Computed values

compound	symmetry	system	lab value	functional	remark	E<sub>f</sub> [eV per atom]
CdI<sub>3</sub>Li	C2/m	-	-	PET-MAD-S 1.6+D3(BJ) (machine-learned potential)	-	-1.2
scheelite-type BaWO4	I41/a	started as I41/a	formation enthalpy -1703 kJ/mol (298 K)	OFR2	-	-2.7
C<sub>12</sub>H<sub>4</sub>Sb<sub>2</sub>Se<sub>2</sub>	P-1	-	-	r2SCAN+D3(BJ)	-	0.4
CuF<sub>6</sub>Rb<sub>2</sub>Rh	Fm-3m	-	-	BLYP	doubtful: it includes the strain energy of another functional's geometry	-2.2
FeGa<sub>3</sub>Rh<sub>2</sub>	P4/mmm	-	-	RPA@r2SCAN	-	-0.5
In7P2As3Sb2	R3m	-	-	LDA	doubtful: it includes the strain energy of another functional's geometry	-0.1
S<sub>2</sub>Se<sub>4</sub>Sn<sub>5</sub>Te<sub>4</sub>	P3m1	-	-	rev-vdW-DF2	-	-0.2
TiNbMn2	P4/mmm	-	-	SevenNet-0 (machine-learned potential)	-	-0.3
Bi2TeSeS	C2/m	-	-	LDA	doubtful: it includes the strain energy of another functional's geometry	-0.3
Ge<sub>5</sub>Si<sub>2</sub>Sn<sub>7</sub>	Cm	-	-	AM05	doubtful: it includes the strain energy of another functional's geometry	0.1
Co4AgCu	Amm2	-	-	PBEsol	-	0.3
GaRh<sub>2</sub>Zr	Fm-3m	-	-	HSE06	doubtful: it includes the strain energy of another functional's geometry	-1.1
K2O	P42/mnm	-	K2O (cubic, Fm-3m): formation enthalpy -363 kJ/mol	r2SCAN	-	-1.1
Zr3Ir2PdAl3	P-62m	-	-	r2SCAN-L	-	-0.9
CaCo<sub>2</sub>GaY	Imm2	-	-	r2SCAN	-	-0.1
Ag<sub>2</sub>BeSe<sub>4</sub>Sn	I-42m	-	-	SCAN+rVV10	doubtful: it includes the strain energy of another functional's geometry	-0.4